a 5-atom Co cluster on TiN(111), with a full layer of F in the places of the next N (unreacted with the surface) was studied in r2SCAN+rVV10 (remark: this method missed its lab check; rests on an intact structure that is metastable against reacting with the surface; an idealized termination), where its energy of the heaped or upright form less the flat-lying form equals -0.48 eV.
Within r2SCAN+rVV10, an Sb_2 cluster adsorbed on the α-cristobalite SiO₂(101) surface at a coverage of 4.9 single silanols/nm² (unreacted with the surface) (remark: this method missed its lab check) is found to have an energy of the heaped or upright form less the flat-lying form of 0.08 eV.